Calculated properties

Within r²SCAN, interstitial Fe in α-AlF3 (R-3c) (remark: the guest may have taken a host atom's site; this charge state isn't settled) is found to have a nearest-neighbour Fe–F distance, charge state +3 of 1.84 angstrom.